Computed values

[r2SCAN] Si [Fd3̄m], H_i at the core of the undissociated 60° dislocation, Burgers vector 1/2⟨110⟩, line along ⟨110⟩, glide plane (111), core structure: glide set, with a 5/7 ring and its core atoms paired along the line, one defect per 15.4 Å of line (remark: this method missed its lab check; the clean dislocation would itself be charged): binding energy to the dislocation (positive if they attract, Fermi level at mid-gap, charge 0 at the core and +1 in the bulk) = 0.87 eV
[HSE06 on r2SCAN geometries] SiC [F4̄3m], Cr_Si at the C core of the 90° Shockley partial dislocation, Burgers vector 1/6⟨112⟩, line along ⟨110⟩, glide plane (111), core structure: glide set, with the double-period reconstruction, one defect per 12.3 Å of line (remark: the same calculation in r2SCAN missed its lab check in Si): binding energy to the dislocation (positive if they attract, charge 0) = 0.69 eV
[HSE06 on r2SCAN geometries] C [Fd-3m], Si on C's site at the Frank partial of interstitial type, Burgers vector 1/3⟨111⟩, line along ⟨110⟩, fault plane (111), core structure: 5/7 ring, with every atom fourfold, one defect per 10.1 Å of line (remark: the same calculation in r2SCAN missed its lab check in Si): binding energy to the dislocation (positive if they attract, charge 0) = 3.41 eV
[r2SCAN] GaN [P63mc], P on N's site at the perfect basal screw dislocation, Burgers vector 1/3⟨11-20⟩, line along ⟨11-20⟩, core structure: shuffle set, in the middle of a six-membered ring, one defect per 12.7 Å of line (remark: this method missed its lab check in Si): binding energy to the dislocation (positive if they attract, Fermi level 0.16 eV above the valence band) = 2.13 eV, binding energy to the dislocation (positive if they attract, Fermi level 2.15 eV above the valence band) = 1.05 eV